Simulation summary

Calculations on an O atom (neighbours Ga at 1.87 Å (which has 4 O), Ga at 1.98 Å (4 O), Ga at 1.99 Å (4 O), In at 2.28 Å (6 O); H at 2.28 Å; 2.28 Å from the defect) at an O vacancy holding two H (charge 0; as two H on metals; the missing O was bonded to 3 Ga; nearest metals Ga at 2.0 Å, Ga at 2.1 Å, Ga at 2.5 Å, Ga at 3.4 Å and In at 3.5 Å) in non-crystalline In-Ga oxide of metal composition In:Ga = 1:5 with LAK on r2SCAN geometries (remark: such values missed their lab check; a learned potential made the glass) yield a C_Q(¹⁷O) of -1.70 MHz and an electric field gradient asymmetry parameter of 0.83.
With LAK on r2SCAN geometries, we obtain for an O atom (bonded to 2 In and 2 Zn; 3.44 Å from the defect) at an O vacancy holding two H (charge +2; as one H on metal and a hydroxyl; the missing O was bonded to 4 In; nearest metals In at 1.9 Å, In at 2.0 Å, In at 2.4 Å, In at 2.6 Å and In at 3.3 Å) in non-crystalline In-Zn oxide of metal composition In:Zn = 2:1 (remark: such values missed their lab check; a learned potential made the glass; includes a lasting rearrangement of the glass) a C_Q(¹⁷O) of 1.62 MHz.
Calculations on an O atom (bonded to 2 Ga and 1 Zn; 3.77 Å from the defect) at an O vacancy holding two H (charge +2; as one H on metal and a hydroxyl; the missing O was bonded to 2 Ga and 1 Zn; nearest metals Ga at 1.5 Å, Zn at 2.4 Å, Ga at 2.5 Å, Zn at 3.1 Å and Zn at 3.3 Å) in amorphous Ga-Zn oxide (Ga:Zn = 1:1) with HSE06 on r2SCAN geometries (remark: such values missed their lab check; a learned potential made the glass) yield a C_Q(¹⁷O) of 5.06 MHz.
With r²SCAN, we obtain for an O atom (bonded to 2 In and 1 Ga; 2.75 Å from the defect) at an O vacancy holding one H (charge +1; as H on metal; the missing O was bonded to 3 In and 1 Ga; nearest metals In at 2.0 Å, In at 2.1 Å, Ga at 2.4 Å, In at 2.6 Å and In at 3.8 Å) in non-crystalline In-Ga oxide of metal composition In:Ga = 1:1 (remark: such values missed their lab check; a learned potential made the glass) a C_Q(¹⁷O) of 4.91 MHz and an electric field gradient asymmetry parameter of 0.52.
With r2SCAN with semicore states, we obtain for an O atom (bonded to 1 Ga and 2 Zn at 1.80 to 1.99 Å) in amorphous mixed oxide of indium, gallium and zinc in the atomic proportions 1:3:6 (defect-free, quenched sample 7) (remark: such values missed their lab check; a learned potential made the glass) a C_Q(¹⁷O) of 3.60 MHz.
Calculations on an O atom (bonded to 2 In and 2 Zn; 3.99 Å from the defect) at an O vacancy (charge 0; the missing O was bonded to 1 In and 3 Zn; nearest metals Zn at 1.7 Å, Zn at 1.9 Å, Zn at 2.0 Å, In at 2.6 Å and Zn at 3.1 Å) in non-crystalline In-Zn oxide of metal composition In:Zn = 1:5 with LAK on r2SCAN geometries (remark: such values missed their lab check; a learned potential made the glass; it may ionize in a larger cell) yield a C_Q(¹⁷O) of -2.44 MHz.
Calculations on an O atom (bonded to 2 In and 1 Ga; 3.48 Å from the defect) at interstitial H (charge -1; as a hydroxyl; nearest metals Zn at 2.6 Å, In at 2.7 Å, Ga at 3.4 Å, Ga at 3.5 Å and Zn at 3.6 Å) in low-density amorphous InGaZnO<sub>4</sub> (5.24 g/cm³) with LAK on r2SCAN geometries (remark: such values missed their lab check; a learned potential made the glass; metals trap two of the electrons, and in HSE06 such forms are almost never as stable as charge +1; includes a lasting rearrangement of the glass) yield a C_Q(¹⁷O) of 3.42 MHz.
Calculations on an O atom (bonded to 4 Zn; 2.95 Å from the defect) at an O vacancy holding one H (charge +1; as H on metal; the missing O was bonded to 1 In and 3 Zn; nearest metals Zn at 1.7 Å, Zn at 2.2 Å, In at 2.2 Å, Zn at 2.5 Å and Zn at 3.2 Å) in non-crystalline In-Zn oxide of metal composition In:Zn = 1:3 with r²SCAN (remark: such values missed their lab check; a learned potential made the glass) yield a C_Q(¹⁷O) of 1.33 MHz and an electric field gradient asymmetry parameter of 0.81.
With r2SCAN with semicore states, we obtain for an O atom (bonded to 2 Ga and 1 Zn at 1.84 to 1.98 Å) in amorphous mixed oxide of indium, gallium and zinc in the atomic proportions 2:1:2 (defect-free, quenched sample 7) (remark: such values missed their lab check; a learned potential made the glass) a C_Q(¹⁷O) of 3.99 MHz.
With HSE06 on r2SCAN geometries, we obtain for an O atom (bonded to 3 Ga; 3.03 Å from the defect) at an O vacancy with one H 2.5 Å away (charge -1; as H on metal; the missing O was bonded to 2 Ga and 1 Zn; the metals nearest to the vacant site are Ga at 1.4 Å, Zn at 1.6 Å, Ga at 2.9 Å, Ga at 3.4 Å and Zn at 3.4 Å) in amorphous mixed oxide of indium, gallium and zinc in the atomic proportions 2:3:1 (remark: such values missed their lab check; a learned potential made the glass; metals trap two of the electrons, and in HSE06 such forms are almost never as stable as charge +1) a C_Q(¹⁷O) of 4.45 MHz.
Calculations on an O atom (bonded to 2 Ga and 1 Zn; 4.00 Å from the defect) at an O vacancy (charge 0; the missing O was bonded to 2 Ga and 1 Zn; nearest metals Zn at 1.5 Å, Ga at 1.9 Å, Ga at 2.4 Å, Ga at 2.9 Å and Zn at 3.2 Å) in non-crystalline Ga-Zn oxide of metal composition Ga:Zn = 1:2 with HSE06 on r2SCAN geometries (remark: such values missed their lab check; a learned potential made the glass; includes a lasting rearrangement of the glass) yield a C_Q(¹⁷O) of 5.30 MHz.
With LAK on r2SCAN geometries, we obtain for an O atom (bonded to 3 In; 2.59 Å from the defect) at an O vacancy (charge +2; the missing O was bonded to 4 In; nearest metals In at 2.2 Å, In at 2.2 Å, In at 2.4 Å, In at 2.4 Å and In at 3.0 Å) in non-crystalline In-Zn oxide of metal composition In:Zn = 5:1 (remark: such values missed their lab check; a learned potential made the glass) a C_Q(¹⁷O) of 4.43 MHz.
Calculations on an O atom (bonded to 2 In and 2 Ga at 2.03 to 2.25 Å) in amorphous mixed oxide of indium, gallium and zinc in the atomic proportions 2:1:3 (defect-free, quenched sample 4) with LAK on r2SCAN geometries (remark: such values missed their lab check; a learned potential made the glass) yield a C_Q(¹⁷O) of 3.18 MHz.
With LAK on r2SCAN geometries, we obtain for an O atom (bonded to 1 Ga and 2 Zn; 3.31 Å from the defect) at an O vacancy (charge 0; the missing O was bonded to 4 Zn; nearest metals Zn at 1.6 Å, Zn at 1.7 Å, Zn at 1.7 Å, Zn at 2.0 Å and Zn at 3.1 Å) in amorphous Ga-Zn oxide (Ga:Zn = 1:5) (remark: such values missed their lab check; a learned potential made the glass) a C_Q(¹⁷O) of 4.94 MHz.
With r2SCAN with semicore states, we obtain for an O atom (bonded to 1 In and 3 Ga at 1.90 to 2.19 Å) in non-crystalline In-Ga oxide of metal composition In:Ga = 1:2 (defect-free, quenched sample 7) (remark: such values missed their lab check; a learned potential made the glass; the sign means little, as η is near 1) a C_Q(¹⁷O) of 2.77 MHz.
With r2SCAN with semicore states, we obtain for an O atom (bonded to 1 Ga and 2 Zn at 1.87 to 1.95 Å) in non-crystalline Ga-Zn oxide of metal composition Ga:Zn = 2:1 (defect-free, quenched sample 8) (remark: such values missed their lab check; a learned potential made the glass) a C_Q(¹⁷O) of 5.19 MHz.